Calculated properties

| Crystal | Symmetry | Case | Theory | Remark | Result |
|---|---|---|---|---|---|
| Mg$_{2}$PbP$_{2}$ | P$\bar{4}$m2, No. 115 | - | MACE-MPA-0 (machine-learned potential) | - | VRH shear modulus G 12.96 GPa; Young's modulus E in the Hill approximation 36.28 GPa; elastic stiffness c11 80.89 GPa; elastic stiffness c12 44.97 GPa; elastic stiffness c13 43.04 GPa; elastic stiffness c33 132.5 GPa |
| CsK$_{2}$CoF$_{5}$ | P4/mbm, No. 127 | - | PBE+U | - | a 7.463 Å; lattice parameter c 6.315 Å |
| Sr$_{2}$ZrRuO$_{6}$ | I4/m, No. 87 | +1.6% uniaxial strain along [001] | PBEsol | - | net spin moment 0.20 μ_B/atom |
| Ba$_{2}$SnGeS$_{4}$ | - | ultrathin sheet | LDA | doubtful | ionisation energy 3.07 eV |
| HgZnSSe | R3m | - | r2SCAN0 | - | calculated band gap 1.52 eV |
| body-centered cubic molybdenum | - | started as Fmmm | revPBE | - | density of electronic states g(E) within roughly 0.2 eV on either side of the Fermi level 0.629 states/eV per atom; Fermi velocity averaged over the Fermi surface 7.648 10⁵ m/s; energy relative to bcc -0.05 meV/atom |
| Pb$_{2}$SbTaS$_{6}$ | C2/m, No. 12 | - | PBE | doubtful | directional harmonic mean hole mass ⟨1/m$_{h}$*⟩⁻¹ 0.470 m₀ |
| Ag$_{2}$GaAlS$_{4}$ | I$\bar{4}$, No. 82 | +2.4% biaxial strain in the (001) plane, other dimensions held | PET-OMAD-S (machine-learned potential) | - | lowest zone-center optical phonon frequency (negative if imaginary) 41.86 1/cm |
| Na$_{3}$TaNb$_{2}$O$_{9}$ | Cmmm, No. 65 | - | PBEsol | - | formation energy per atom -2.63 eV per atom |
| Si$_{2}$CGe | P3m1, No. 156 | -2.25% uniaxial strain along [0001] | LDA | - | density of electronic states g(E) within roughly 0.4 eV on either side of the Fermi level 0.153 states/eV per atom |
| zinc-blende SiGe | F-43m | +1.5% biaxial strain in the (001) plane | GFN1-xTB (tight binding) | - | calculated lowest direct band-gap energy E$_{dir}$ 1.798 eV |
| platinum ditelluride (PtTe$_{2}$) | - | ultrathin sheet, +2.25% uniaxial strain along a shortest lattice vector, other dimensions held | PBEsol | - | ionisation energy 4.78 eV |